Simulation summary

[PBEsol] Zr adatom on Al(100) (remark: the same calculation in r2SCAN+rVV10 missed its lab check on barriers): lowest hopping diffusion barrier = 0.641 eV, exchange diffusion barrier with a surface atom = 0.194 eV
[r²SCAN+rVV10] NO adsorbed on α-cristobalite SiO2(101) with 4.9 Si-CH3 per nm², coverage 0.61 per nm², intact (remark: at best metastable, as a reacted form is lower in r2SCAN+rVV10): distortion energy of the surface on adsorption = 0.00 eV, adsorbate deformation energy = 0.00 eV, interaction energy between the distorted adsorbate and distorted surface = -0.16 eV, E_c^nl contribution to E_ads = -0.10 eV, ΔE_ZPE on adsorption = 0.02 eV, highest harmonic wavenumber of the adsorbate = 1948 1/cm
[r2SCAN] amorphous In-Zn oxide (In:Zn = 1:1), O atom (bonded to 2 In and 2 Zn; to 2 In and 3 Zn without the defect; 3.80 Å from the defect) at interstitial H (charge -1; as H on metal; nearest metals Zn at 1.7 Å, In at 1.9 Å, Zn at 2.9 Å, Zn at 3.3 Å and Zn at 3.4 Å) (remark: not checked against measurements; a learned potential made the glass; usually not the lowest form at this charge; includes a lasting rearrangement of the glass; without the cell's charged background, about 0.2 eV higher per unit of positive charge; with the core hole its sign may differ): O 1s binding energy shift in the initial-state approximation, relative to the O mean in the pristine film = 0.16 eV, initial-state chemical shift of the O 1s XPS binding energy from the same atom's defect-free value = 0.12 eV
[DD-PBE0 on HSE06 geometries] cubic BN, Fe_B, charge 0, spin 5/2, about Td symmetry, nucleus: Fe with 4 N at 1.81 Å, part of the defect and with the most spin: net spin within the atom's Voronoi cell = 3.912 electrons
[PBE0-D3(BJ)//ωB97X-D3(BJ)] gas-phase dissociation Cu(acac)(PMe3) → Cu(acac) + PMe3, acac: acetylacetonato (remark: not checked against measurements): BDE at 0 K = 1.87 eV
[HSE06] alpha-Al2O3 [R-3c], Cd_Al, charge +1, spin 1, about C3 symmetry, nucleus: O with 3 Al at 1.84 to 1.96 Å and 1 Cd at 2.04 Å, 2.8 Å from the atom with the most spin, mean of 3 alike: p-orbital spin population in the atom's PAW sphere = 0.202 electrons
[harmonic transition-state theory on RPBE//rev-vdW-DF2] NiCl2* → NiCl* + Cl* on H-precovered Ni/Si-terminated NiSi(111) (2.6 H/nm²), surface cell area 1.16 nm² (remark: the layer rearranges into a higher form than its reference, and a lower one may exist): log10 of the reverse rate constant in s⁻¹ at 300 °C, per site at unit coverages = 5.4, log10 of the reactive sticking coefficient at 300 °C, neglecting site blocking by the layer = 0.0
[r²SCAN-D4//ωB97X-D3(BJ)] product complex of the gas-phase abstraction MoH2(EtCp)2 + OH → MoH2(cyclo[C(CHCH3)CHCHCHCH])(EtCp) + H2O, spin multiplicity 2 (remark: not checked against measurements): enthalpy change from the free reactants at 298 K = -155.2 kJ mol⁻¹
[PBEsol ΔSCF on r²SCAN+rVV10 geometries] p(2×1)-O/Mo(110) (0.5 ML, threefold hollow), surface Mo atom (bonded to O and 10 Mo, and to O of the adsorbate; 1.1 Å below the adsorbate-free surface's top heavy atom; one of 2 alike) beside intact adsorbed Si(OEt)4, θ = 0.89 nm⁻² (remark: its lab check passed, but had no case like this; at best metastable, as a reacted form is lower): Mo 3d5/2 core-level binding energy (CLBE, Fermi-level reference, aligned to one measured peak) = 228.07 eV, Mo 3d5/2 CLS relative to the substrate component = 0.17 eV
[r2SCAN] amorphous multicomponent oxide with In, Ga and Zn cations in a mole ratio of 1:3:6, H atom (neighbours Ga at 1.64 Å (which has 3 O), In at 2.06 Å (5 O); nearest O at 2.52 and 2.70 Å) at an O vacancy with one H 2.8 Å away (charge 0; as H on metal; the missing O was bonded to 2 In, 1 Ga and 1 Zn; the metals nearest to the vacant site are In at 1.2 Å, Zn at 1.9 Å, Ga at 2.5 Å, In at 3.2 Å and Zn at 3.4 Å) (remark: not checked against measurements; a learned potential made the glass; it may ionize in a larger cell; this form is never the stable one in HSE06): ¹H Fermi contact hyperfine coupling = 22.5 MHz, principal ¹H hyperfine coupling constant of least magnitude = 21.2 MHz, ¹H hyperfine coupling tensor principal component (intermediate in magnitude) = 21.4 MHz, largest-magnitude eigenvalue of the ¹H hyperfine matrix = 24.9 MHz
[optB88-vdW//rev-vdW-DF2] elementary step CH3CHCHC* → CH2CHCHC* + H* on Si-terminated MoSi2(10-11) (hexagonal phase) (remark: not checked against measurements): Δ_rE for separately adsorbed species = 0.02 eV
[RPBE//rev-vdW-DF2] adsorbed CH3C(CH)C(CH)CH3 on Al/Ru-terminated RuAl(110) (remark: the same calculation in rev-vdW-DF2 missed its lab check): E_f (vs. CH4(g), H2(g)) = 6.60 eV
[HISS] interstitial-type O defect near the boundary of non-crystalline ZrO2 on non-crystalline Al2O3, 0.2 Å deep in amorphous Al2O3 measured from interface 2, 0 state with 1 Al, 1 O and 2 Zr neighbours, -2 state with 2 Al and 1 Zr neighbours (remark: one site in one model; a metastable level in HSE06; the same calculation in HSE06 missed its lab check): 0/-1 CTL referenced to the VBM of amorphous ZrO2 = 3.01 eV
[binary-encounter-Bethe (BEB) theory on G0W0 levels//ωB97X-D3(BJ)] gaseous OsCl4, name: osmium tetrachloride (remark: not checked against measurements; a ground state's spin is unsure): total electron-impact ionization cross section at the peak = 19.0 Å², incident electron energy at maximum ionization cross section = 70 eV
[r2SCAN] Ti [P63/mmc], Ta on Ti's site at the top of the slip by 1/3[-12-10] on (10-10) (remark: this method probably overstates the magnetism): magnetic moment of Ta at the site nearest the fault plane = 0.18 μ_B, magnetic moment of Ta far from the fault = 0.00 μ_B
[HISS] diamond-cubic Ge, As_Ge–P_Ge, μ_tot(q = +2) = 0 μB, μ_tot(q = +1) = 1 μB (remark: the pair isn't bound at some charges; such barriers missed their lab check, and real ones can be far lower): classical thermal barrier for hole capture from the 1D configuration-coordinate model, starting charge state +1 = 0.00 eV
[HSE06] m-ZrO2, Cl_O–F_O, charge -1, spin 1/2, on the O site with 3 Zr at a mean 2.09 Å and the O site with 3 Zr at a mean 2.09 Å, about C1 symmetry, nucleus: O with 4 Zr at 2.10 to 2.29 Å, 2.1 Å from the atom with the most spin (remark: this charge is never the stable one): ¹⁷O principal hyperfine coupling constant (smallest in magnitude) = 6.11 MHz, ¹⁷O A-tensor eigenvalue of intermediate magnitude = 8.41 MHz, ¹⁷O principal hyperfine coupling constant (largest in magnitude) = -12.9 MHz, core-polarisation term of the isotropic ¹⁷O HFCC = 3.40 MHz
[r2SCAN] a-In-Zn-O (cation ratio In:Zn = 5:1), O atom (bonded to 3 In and 1 Zn; 3.10 Å from the defect) at an O vacancy holding one H (charge +1; as H on metal; the missing O was bonded to 1 In and 2 Zn; nearest metals Zn at 1.8 Å, Zn at 1.9 Å, In at 2.0 Å, In at 3.2 Å and In at 3.7 Å) (remark: such values missed their lab check; a learned potential made the glass): oxygen-17 quadrupolar coupling C_Q = 1.51 MHz, electric field gradient asymmetry parameter = 0.33
[rev-vdW-DF2//r²SCAN+rVV10] β-Si3N4(0001) with respective NH2 and NH surface densities of 6.0 and 6.0 nm⁻², reaction N-SiH2(NHtBu)* + H → N-SiH2* + tBuNH2 (ligand's removal by a hydrogen atom; following N-H* + SiH2(NHtBu)2 → N-SiH2(NHtBu)* + tBuNH2; the grafted Si is bonded to one NH of the surface), 1.50 nm² supercell (remark: not checked against measurements; includes a rearrangement after desorption; the saddle covers only part of the step): largest energy rise from any state to any later state along the reaction coordinate, including product desorption = 0.26 eV
[HSE06] monoclinic HfO2 [P21/c], vacancy of Hf next to a vacancy of O, on the O site with 3 Hf neighbours at a mean 2.08 Å, net spin 1 μB at charge -1 and 0 μB at charge -2 (remark: one charge is never the lowest (negative U); the carrier changes its orbital on the way; the host also self-traps holes; from an extrapolated curve; such barriers missed their lab check, and real ones can be far lower): classical thermal barrier for hole capture from the 1D configuration-coordinate model, starting charge state -2 = 0.00 eV
[PBEsol ΔSCF on r²SCAN+rVV10 geometries] hydroxylated w-ZnO(0001) with a bridging OH coverage of 5.6 nm⁻², surface Zn atom (bonded to 4 O; 1.3 Å below the adsorbate-free surface's top heavy atom; Zn-O 1.96 to 2.02 Å; one of 2 alike) beside the adsorbed product of the step O-H* + O-GaMe2* → (O)2GaMe* + CH4 (earlier: GaMe3 binds at O-H and loses Me as CH4), θ = 0.92 nm⁻² (remark: its lab check passed, but had no case like this; the slab has an unscreened polarization field; the slab's own field lowers the top's lines by roughly 0.2 eV against the substrate's; the product may have lower forms): Zn 2p3/2 CLS relative to the substrate component = -0.16 eV
[LAK on r²SCAN geometries] a-In-Ga-O (cation ratio In:Ga = 1:5), Ga atom (bonded to 5 O; 3.96 Å from the defect) at an O vacancy holding one H (charge -1; as H on metal; the missing O was bonded to 1 In and 2 Ga; nearest metals In at 1.9 Å, Ga at 2.0 Å, Ga at 2.8 Å, Ga at 3.5 Å and Ga at 3.6 Å) (remark: such values missed their lab check; a learned potential made the glass; it may ionize in a larger cell; metals trap two of the electrons, and in HSE06 such forms are almost never as stable as charge +1): ⁷¹Ga quadrupolar coupling constant C_Q = 13.0 MHz
[r²SCAN with HSE06 band edges] rhombohedral YOF [R-3m], Bi on Y's site, with the pure elements as reservoirs (remark: not checked against measurements): formation energy for E_F in the middle of the band gap = 6.94 eV, defect charge state q (E_F at midgap) = 0.00 e
[RPBE//rev-vdW-DF2] the reaction Ru(C2H5)Cp(CO)2* + O* → Ru(C2H5)(CO)2* + cyclo[CH(O)CHCHCHCH]* on Ru(0001) precovered with 7.5 O per nm², 1.59 nm² cell (remark: an adsorbed state may be short-lived; the barrier may be far too high, as the path may not begin at the reactant's lowest pose; the barrier may be too low, as DFT didn't follow the whole path; DFT didn't follow the whole path): activation energy relative to the separately adsorbed reactants = 2.85 eV
[r²SCAN+rVV10] Pt(001)/P4mm-BaTiO3(001)/Pt(001) junction in short circuit, 17 cation planes thick, ending in BaO, fcc Pt strained to fit the film, abrupt single-domain model, with La in place of all the outermost cations at its top interface, polarized away from the top interface, reached by spontaneous reversal from the opposite polarity, planes counted from the interface that the polarization points away from (remark: not checked against measurements): N(E_F) in cation plane 13 = 2.6e-06 per eV per cation, N(E_F) in cation plane 14 = 0.00066 per eV per cation, N(E_F) in cation plane 15 = 0.00014 per eV per cation, N(E_F) in cation plane 16 = 0.0093 per eV per cation, N(E_F) in cation plane 17 = 0.011 per eV per cation
[r²SCAN ΔSCF] amorphous multicomponent oxide with In, Ga and Zn cations in a mole ratio of 3:2:1, Ga atom (with a share of the trapped electrons; neighbours O at 1.86, 1.89 and 1.95 Å; nearest metal Zn at 2.71 Å; 1.67 Å from the defect) at an O vacancy (charge 0; the missing O was bonded to 2 In, 1 Ga and 1 Zn; nearest metals Zn at 1.5 Å, Ga at 1.7 Å, In at 2.2 Å, In at 2.7 Å and In at 3.2 Å) (remark: not checked against measurements; a learned potential made the glass): Ga 2p core-level binding energy shift relative to the Ga average in the defect-free film = -0.39 eV
[rev-vdW-DF2] adlayer of atomic C on Al/Cu-terminated η2-CuAl(001) (axes b < c < a), surface cell area 1.23 nm² (remark: not checked against measurements): E_form per adsorbate (mean, 0.8 nm⁻², reference states CH4(g), H2(g)) = 2.40 eV
[r2SCAN] HfZrO4 [Pc], Si on Hf's site next to interstitial O, polar orthorhombic phase, Hf and Zr in alternate (001) planes, charge +2, at a 4-fold site of O, C1 symmetry, local vibrational mode: the 5th highest of 5, mainly a stretch of O-Si (remark: its lab check passed, but had no case like this; may lie within the host's longitudinal optical band): harmonic frequency ω = 828 1/cm, ω_harm (defect ²⁸Si → ³⁰Si) = 825 1/cm
[BEEF-vdW on rev-vdW-DF2 geometries] clean NiAl(110) surface, ordered monolayer of the thiol C12H26S (R-SH → RS* + ½ H2, R = dodecyl) (remark: not checked against measurements; a small difference, which magnifies errors): differential reaction energy per molecule from 3.46 to 4.33 molecules/nm² (negative = favorable) = -1.1 eV
[r2SCAN] tetragonal BaTiO3 [P4mm], Sc_Ba (remark: the perfect host is probably unstable at 0 K): Bader charge on Sc for defect charge state q = +1 = 2.08 e
[RPBE//rev-vdW-DF2] the reaction cyclo[CH2CH2CH2CH2CH2]* → cyclo[CH2CH2CH2CH2CH]* + H* on Pt(111) (remark: not checked against measurements): Δ_rE for separately adsorbed species = 0.21 eV
[DD-PBE0 on HSE06 geometries] wurtzite GaN, Fe_Ga–Sc_Ga, charge +1, spin 2, about C1 symmetry, nucleus: Sc with 4 N at 2.04 to 2.13 Å, part of the defect, 3.2 Å from the atom with the most spin (remark: not checked against measurements): scandium-45 quadrupole coupling constant (QCC) = -7.78 MHz